DFT results

bare Rh(111), Si atom (in ClSi; bonded to Cl, and to 3 Rh of the surface) of reacted SiH3Cl (split into ClSi (on Rh) and 3 × H (on Rh)), coverage 1.01 per nm² / RPBE ΔSCF on r²SCAN+rVV10 geometries (remark: its lab check passed, but had no case like this; other products may be lower) / binding energy Eb of the silicon 2p3/2 level with respect to the Fermi energy after calibration to one experimental line: 99.73 eV
Si(100)-(2×1):Cl with Cl–Si–Si–Cl dimers, surface Si atom (bonded to 2 Si, and to 2 O of the adsorbate; 1.1 Å below the adsorbate-free surface's top heavy atom) beside intact adsorbed RuO4, adsorbed at a surface density of 0.85 × 10¹⁴ per cm² / r²SCAN ΔSCF on r²SCAN+rVV10 geometries (remark: its lab check passed, but had no case like this; at best metastable, as a reacted form is lower; a bond of the surface opens) / Si 2p3/2 binding energy (referenced to the vacuum level of the adsorbate-free surface, calibrated to one measured line): 106.31 eV / binding energy offset of the silicon 2p3/2 photoemission peak from the substrate's own peak: 1.39 eV / initial-state Si 2p3/2 chemical shift referenced to the substrate signal: 0.85 eV / Si 2p3/2 final-state shift vs. the substrate line: 0.54 eV
bare NiSi(010), in the setting Pnma, whose b is the shortest axis, surface Si atom (bonded to 4 Ni and Si, and to Cl of the adsorbate; 0.1 Å above the adsorbate-free surface's top heavy atom; one of 3 alike) beside reacted MoCl5 (split into Cl4Mo (on Ni and Si) and Cl (on Si)), coverage 0.89 per nm² / PBEsol ΔSCF on r²SCAN+rVV10 geometries (remark: its lab check passed, but had no case like this; the thin slab distorts; the surface is metastable, as it has a lower form; other products may be lower) / binding energy Eb of the silicon 2p3/2 level with respect to the Fermi energy after calibration to one experimental line: 99.97 eV / binding energy offset of the silicon 2p3/2 photoemission peak from the substrate's own peak: 0.20 eV
dehydrated a-SiO2 (strained, exposed Si sites, 1.4 free OH nm⁻²), surface Si atom (bonded to 4 O, and to N of the adsorbate; 1.5 Å below the adsorbate-free surface's top heavy atom) beside intact adsorbed BuNH2, adsorbed at a surface density of 0.69 × 10¹⁴ per cm² / HSE06 ΔSCF on r²SCAN+rVV10 geometries (remark: its lab check passed, but had no case like this; one small patch, and a learned potential made the glass; the surface is metastable, as it has a lower form) / Si 2p3/2 binding energy (referenced to the vacuum level of the adsorbate-free surface, calibrated to one measured line): 109.30 eV / binding energy offset of the silicon 2p3/2 photoemission peak from the substrate's own peak: 0.45 eV
uncovered (111) face of iridium, Si atom (in ClSi; bonded to Cl, and to 3 Ir of the surface) of reacted SiCl2 (split into ClSi (on Ir) and Cl (on Ir)), adsorbed at a surface density of 0.98 × 10¹⁴ per cm² / PBEsol ΔSCF on r²SCAN+rVV10 geometries (remark: its lab check passed, but had no case like this; other products may be lower) / binding energy Eb of the silicon 2p3/2 level with respect to the Fermi energy after calibration to one experimental line: 99.92 eV
pristine β-Si3N4(0001), surface Si atom (bonded to 3 N, and to Cl of the adsorbate; 0.3 Å below the adsorbate-free surface's top heavy atom; one of 3 alike) beside intact adsorbed ZrCl4, adsorbed at a surface density of 0.67 × 10¹⁴ per cm² / HSE06 ΔSCF on r²SCAN+rVV10 geometries (remark: its lab check passed, but had no case like this; the surface is metastable, as it has a lower form) / Si 2p3/2 binding energy (referenced to the vacuum level of the adsorbate-free surface, calibrated to one measured line): 107.63 eV / binding energy offset of the silicon 2p3/2 photoemission peak from the substrate's own peak: 0.81 eV
pristine RuAl(110), Si atom (bonded to N and 3 C; one of 2 alike) of intact adsorbed SiMe3(NHSiMe3), adsorbed at a surface density of 1.00 × 10¹⁴ per cm² / RPBE ΔSCF on r²SCAN+rVV10 geometries (remark: its lab check passed, but had no case like this; at best metastable, as a reacted form is lower; the hole is probably overscreened in this small cell) / binding energy Eb of the silicon 2p3/2 level with respect to the Fermi energy after calibration to one experimental line: 100.72 eV
bare CoSi2(111) slab whose topmost trilayer is Si–Co–Si, surface Si atom (bonded to 3 Co and 2 Si, and to Al of the adsorbate; level with the adsorbate-free surface's top heavy atom; one of 2 alike) beside reacted AlMe2Cl (split into CH3AlCl (on Co and Si) and CH3 (on Si)), adsorbed at a surface density of 0.91 × 10¹⁴ per cm² / RPBE ΔSCF on r²SCAN+rVV10 geometries (remark: its lab check passed, but had no case like this; other products may be lower) / binding energy Eb of the silicon 2p3/2 level with respect to the Fermi energy after calibration to one experimental line: 98.79 eV / binding energy offset of the silicon 2p3/2 photoemission peak from the substrate's own peak: -0.71 eV
4H-SiC(0001), with one H on each top Si atom, Si atom (in C3H9Si; bonded to 3 C, and to Si of the surface) of the adsorbed product of the step Si-H* + SiMe3(NMe2) → Si-SiMe3* + HNMe2, coverage 1.02 per nm² / r²SCAN ΔSCF on r²SCAN+rVV10 geometries (remark: its lab check passed, but had no case like this; the product may have lower forms) / Si 2p3/2 binding energy (referenced to the vacuum level of the adsorbate-free surface, calibrated to one measured line): 104.86 eV / binding energy offset of the silicon 2p3/2 photoemission peak from the substrate's own peak: -0.77 eV / initial-state Si 2p3/2 chemical shift referenced to the substrate signal: -1.18 eV / Si 2p3/2 final-state shift vs. the substrate line: 0.41 eV
pristine AlN(10-10), Si atom (in C3H9Si; bonded to 3 C, and to N of the surface) of reacted SiMe3Cl (split into C3H9Si (on Al and N) and Cl (on Al)), adsorbed at a surface density of 1.08 × 10¹⁴ per cm² / r²SCAN ΔSCF on r²SCAN+rVV10 geometries (remark: its lab check passed, but had no case like this; other products may be lower) / Si 2p3/2 binding energy (referenced to the vacuum level of the adsorbate-free surface, calibrated to one measured line): 105.84 eV
a-Al2O3 functionalized with OH at 7.2 groups/nm², Si atom (bonded to F and 3 C) of intact adsorbed SiMe3F, adsorbed at a surface density of 0.90 × 10¹⁴ per cm² / PBEsol ΔSCF on r²SCAN+rVV10 geometries (remark: its lab check passed, but had no case like this; one small patch, and a learned potential made the glass; the surface is metastable, as it has a lower form) / Si 2p3/2 binding energy (referenced to the vacuum level of the adsorbate-free surface, calibrated to one measured line): 107.20 eV
amorphous InGaZnO4 with 6.9 OH per nm², Si atom (in Cl4HOSi2; bonded to 3 Cl and Si) of the adsorbed product of the step O-Si(SiCl3)Cl2* + H2O → O-Si(SiCl3)Cl(OH)* + HCl (earlier: Si2Cl6 binds at O-H and loses Cl as HCl; SiCl3 = trichlorosilyl), coverage 0.86 per nm² / PBEsol ΔSCF on r²SCAN+rVV10 geometries (remark: its lab check passed, but had no case like this; one small patch, and a learned potential made the glass; the surface is metastable, as it has a lower form; the product may have lower forms) / Si 2p3/2 binding energy (referenced to the vacuum level of the adsorbate-free surface, calibrated to one measured line): 107.58 eV
bare C54-TiSi2(001), Si atom (bonded to H and 3 C) of intact adsorbed SiHMe3, coverage 0.64 per nm² / RPBE ΔSCF on r²SCAN+rVV10 geometries (remark: its lab check passed, but had no case like this; the thin slab distorts; the surface is metastable, as it has a lower form; at best metastable, as a reacted form is lower) / binding energy Eb of the silicon 2p3/2 level with respect to the Fermi energy after calibration to one experimental line: 101.27 eV / binding energy offset of the silicon 2p3/2 photoemission peak from the substrate's own peak: 2.19 eV